First-principles data

Formula & Space group & Method & Remark & Magnetic moment per atom [Bohr magnetons per atom] \\
\hline
Hf4Ta2TlPbB8 & Imm2 & r2SCAN & - & 0.00 \\
FeMo(BO3)2 & R-3 & r²SCAN+U & - & 0.20 \\
NiZr2N3 & P21/m & r2SCAN & the magnetic order is undecided & 0.17 \\
HgSe & Pnma, No. 62 & rev-vdW-DF2 & - & 0.00 \\